First-principles data

[DFT-PBEsol] CdHgZn2Te3Se [Pm]: mean nearest-neighbour (NN) distance of tellurium for a coordination number of 4 = 2.708 Å, mean nearest-neighbour (NN) distance of selenium for a coordination number of 4 = 2.603 Å
[DFT (r2SCAN)] Ag4Si2TeSe5 [Cm]: mean nearest-neighbour (NN) distance of tellurium for a coordination number of 4 = 2.699 Å, mean nearest-neighbour (NN) distance of selenium for a coordination number of 4 = 2.548 Å
[DFT (r2SCAN)] Ti4Sb4Te3Se [C2]: mean nearest-neighbour (NN) distance of tellurium for a coordination number of 4 = 2.916 Å, mean nearest-neighbour (NN) distance of selenium for a coordination number of 4 = 2.852 Å
[hybrid DFT (HSE06)] Ag2In2STe3 [C2]: mean nearest-neighbour (NN) distance of tellurium for a coordination number of 4 = 2.810 Å
[hybrid DFT (HSE06)] AgCdGaTeSe2 [Cc]: mean nearest-neighbour (NN) distance of tellurium for a coordination number of 4 = 2.714 Å, mean nearest-neighbour (NN) distance of selenium for a coordination number of 4 = 2.610 Å
[rVV10] ordered HfTe0.5Se2.5 [Pm]: mean nearest-neighbour (NN) distance of tellurium for a coordination number of 4 = 2.920 Å, mean nearest-neighbour (NN) distance of selenium for a coordination number of 4 = 2.789 Å
[DFT-PBEsol] Mg2Zn8Se2TeS7 [Pm]: mean nearest-neighbour (NN) distance of tellurium for a coordination number of 4 = 2.551 Å, mean nearest-neighbour (NN) distance of sulfur for a coordination number of 4 = 2.374 Å
[DFT-PBEsol] Cd3Zn2SeTe2S2 [Pm]: mean nearest-neighbour (NN) distance of tellurium for a coordination number of 4 = 2.690 Å, mean nearest-neighbour (NN) distance of sulfur for a coordination number of 4 = 2.479 Å
[r2SCAN+D3(BJ)] Hg2TeO4 [P2/c]: mean nearest-neighbour (NN) distance of tellurium for a coordination number of 4 = 1.835 Å
[DFT-PBEsol] Be2Zn2TeS3 [Cm]: mean nearest-neighbour (NN) distance of tellurium for a coordination number of 4 = 2.458 Å, mean nearest-neighbour (NN) distance of sulfur for a coordination number of 4 = 2.241 Å
[DFT (r2SCAN)] Mg4ZnSTe3Se [P1]: mean nearest-neighbour (NN) distance of tellurium for a coordination number of 4 = 2.758 Å
[hybrid DFT (HSE06)] Zn6S2Te3Se [P1]: mean nearest-neighbour (NN) distance of tellurium for a coordination number of 4 = 2.637 Å
[hybrid DFT (HSE06)] BeAg2SiTe2Se2 [C2]: mean nearest-neighbour (NN) distance of tellurium for a coordination number of 4 = 2.619 Å, mean nearest-neighbour (NN) distance of selenium for a coordination number of 4 = 2.504 Å
[hybrid DFT (HSE06)] Cu4Hg2Si2Te7S [P1]: mean nearest-neighbour (NN) distance of tellurium for a coordination number of 4 = 2.641 Å
[hybrid DFT (HSE06)] Mg2Zn2Te3Se [Pm]: mean nearest-neighbour (NN) distance of tellurium for a coordination number of 4 = 2.727 Å, mean nearest-neighbour (NN) distance of selenium for a coordination number of 4 = 2.539 Å
[hybrid DFT (HSE06)] ordered La2Te0.75S2.25 [C2]: mean nearest-neighbour (NN) distance of tellurium for a coordination number of 4 = 3.228 Å, mean nearest-neighbour (NN) distance of sulfur for a coordination number of 4 = 2.908 Å